DFT results

compound & space group & case & method & result \\
\hline
rhombohedral Hf$_5$CN$_4$ & R$\bar{3}$m & - & DFT-LDA & formation enthalpy -1.98 eV atom⁻¹ \\
trigonal GaInPSb & P3m1 & in the InGaAsSb lattice & PET-OMAD-S (machine-learned potential) & polycrystalline shear modulus in the Voigt-Reuss-Hill approximation 23.57 GPa; Young's modulus (Voigt–Reuss–Hill average) 59.33 GPa; single-crystal elastic constant C11 70.23 GPa; single-crystal elastic constant C12 27.96 GPa; single-crystal elastic constant C13 19.50 GPa; single-crystal elastic constant C33 96.11 GPa \\
tetragonal potassium cadmium mercury chloride K$_2$CdHgCl$_6$ & P4/mmm & at a pressure of 1.5 GPa & GGA-PBEsol & a-axis lattice constant 5.125 angstrom; c 10.28 angstrom; theoretical density 3.713 g/cm³; mean nearest-neighbour distance 2.760 angstrom; smallest first-neighbour distance of mercury 2.563 angstrom; maximum first-shell Hg–neighbour separation r$_{max}$ 2.607 angstrom \\
monoclinic vanadium tin telluride VSnTe$_4$ & P2/m & - & rev-vdW-DF2 & density of electronic states g(E) within roughly 0.4 eV on either side of the Fermi level 0.676 states/eV per atom; maximum local spin moment 0.985 Bohr magnetons \\
tetragonal SnZrPbSrO$_6$ & I$\bar{4}$ & - & GGA-PBE & formation enthalpy -2.34 eV atom⁻¹ \\
orthorhombic tungsten molybdenum vanadium sulfide WMo$_2$VS$_8$ & Pmm2 & - & PBE+D3(BJ) & maximum first-shell S–neighbour separation r$_{max}$ 2.406 angstrom \\
Ge2HfN4 & Pm & +3% biaxial strain in the (010) plane & PET-OMAD-S (machine-learned potential) & mean atomic volume 14.3 Å3/atom \\
SnSi5 & Imm2 & -2% biaxial strain in the (001) plane & GGA-PBEsol & E$_{strain}$ 8.385 meV/atom; avg. in-plane stress (+ = tension) -3.035 GPa \\